Calculated properties

HSE06 predicts that AlBaSiH (P3m1, trigonal) has a calculated smallest direct band-gap energy E$_g$,dir of 1.63 eV.